With r²SCAN, we obtain for SnMg2SiN4 (#121) a phonon free energy Fph(50 K) of 86 meV per atom, a phonon free energy Fph(100 K) of 85 meV per atom, a phonon free energy Fph(200 K) of 80 meV per atom, a phonon free energy Fph(298 K) of 69 meV per atom, a phonon free energy Fph(600 K) of 3 meV per atom and a phonon free energy Fph(1000 K) of -137 meV per atom.
Calculations on Sr7Sn(BO3)6 (R-3) with r²SCAN yield a phonon free energy Fph(50 K) of 86 meV per atom, a phonon free energy Fph(100 K) of 84 meV per atom, a phonon free energy Fph(200 K) of 74 meV per atom, a phonon free energy Fph(298 K) of 57 meV per atom, a phonon free energy Fph(600 K) of -28 meV per atom and a phonon free energy Fph(1000 K) of -192 meV per atom.
Calculations on AlMnY3S7 (#173) with r²SCAN yield a phonon free energy Fph(50 K) of 39 meV per atom, a phonon free energy Fph(100 K) of 37 meV per atom, a phonon free energy Fph(200 K) of 22 meV per atom, a phonon free energy Fph(298 K) of -3 meV per atom, a phonon free energy Fph(600 K) of -121 meV per atom and a phonon free energy Fph(1000 K) of -337 meV per atom.
With r²SCAN, we obtain for primitive-mixed CuAu copper zinc tin sulfide a phonon free energy Fph(50 K) of 36 meV per atom, a phonon free energy Fph(100 K) of 32 meV per atom, a phonon free energy Fph(200 K) of 14 meV per atom, a phonon free energy Fph(298 K) of -14 meV per atom, a phonon free energy Fph(600 K) of -141 meV per atom and a phonon free energy Fph(1000 K) of -370 meV per atom.
Calculations on Sc5AgSe8 (#216) with r2SCAN+rVV10 yield a phonon free energy Fph(50 K) of 29 meV per atom, a phonon free energy Fph(100 K) of 24 meV per atom, a phonon free energy Fph(200 K) of 3 meV per atom, a phonon free energy Fph(298 K) of -29 meV per atom, a phonon free energy Fph(600 K) of -170 meV per atom and a phonon free energy Fph(1000 K) of -416 meV per atom.
With r²SCAN, we obtain for IrMg3O6 (#148) a phonon free energy Fph(50 K) of 71 meV per atom, a phonon free energy Fph(100 K) of 70 meV per atom, a phonon free energy Fph(200 K) of 63 meV per atom, a phonon free energy Fph(298 K) of 50 meV per atom, a phonon free energy Fph(600 K) of -28 meV per atom and a phonon free energy Fph(1000 K) of -185 meV per atom.
With r2SCAN+rVV10, we obtain for HgNa4As2 (#166) a phonon free energy Fph(50 K) of 23 meV per atom, a phonon free energy Fph(100 K) of 17 meV per atom, a phonon free energy Fph(200 K) of -9 meV per atom, a phonon free energy Fph(298 K) of -46 meV per atom, a phonon free energy Fph(600 K) of -202 meV per atom and a phonon free energy Fph(1000 K) of -470 meV per atom.
Calculations on Sc2Zn2O5 (#160) with r²SCAN yield a phonon free energy Fph(50 K) of 63 meV per atom, a phonon free energy Fph(100 K) of 61 meV per atom, a phonon free energy Fph(200 K) of 52 meV per atom, a phonon free energy Fph(298 K) of 35 meV per atom, a phonon free energy Fph(600 K) of -53 meV per atom and a phonon free energy Fph(1000 K) of -226 meV per atom.